We ran r2SCAN on Ho$_3$ScO$_6$ (No. 206) (window: 120 400) and found that its scattering efficiency of the strongest Raman line between 120 and 400 cm⁻¹ is 71.9 10⁻⁹ per cm and steradian, its scattering efficiency of all the Raman lines between 120 and 400 cm⁻¹, longitudinal ones aside is 164.5 10⁻⁹ per cm and steradian, its share of the strongest Raman line between 120 and 400 cm⁻¹ in the spectrum's area is 30 % and its highest vibration at Γ, without the longitudinal shift is 610 cm⁻¹.